First-principles data

regular Si atom (as a self-trapping site) near the interface of SiO2 on Si(001), 4.0 Å into the amorphous SiO2 from interface 2, at a site bonded to 4 O, Fermi level at the VBM of Si by HSE06 hybrid DFT (remark: one site in one model; not checked against measurements) -> formation energy from the neutral site as built (charge 0) 0.00 eV